Computed values

Q: What does DD-PBE0 on r²SCAN geometries give for lead interstitial in amorphous Si3N4 (charge 0 e, most stable site in each amorphous cell, cell-averaged) (remark: not checked against measurements; a learned potential made the glass; the guest binds to a flaw of the glass in some cells)?
A: The solution energy relative to a free Pb atom is -1.07 eV.

Q: What does r2SCAN give for boron interstitial in amorphous Ta4N (relaxed from the largest voids, site-averaged) (remark: not checked against measurements; a learned potential made the glass)?
A: The incorporation energy with respect to bulk B is -1.29 eV.

Q: What does r2SCAN give for the point defect Mn_Pt in Al2Pt (#225) (chemical potentials bounded by the elemental phases or spontaneous vacancy formation, competing compounds not considered) (remark: not checked against measurements)?
A: The Mn impurity formation energy in the Pt-rich limit, referenced to bulk Mn is 3.43 eV and the Mn impurity formation energy in the Al-rich limit, referenced to bulk Mn is 0.53 eV.

Q: What does PBEsol on r²SCAN geometries give for the point defect La_Nb in Al3Nb (#139) (chemical potentials bounded by the elemental phases or spontaneous vacancy formation, competing compounds not considered) (remark: not checked against measurements)?
A: The La impurity formation energy in the Nb-rich limit, referenced to bulk La is 2.69 eV and the La impurity formation energy in the Al-rich limit, referenced to bulk La is 0.99 eV.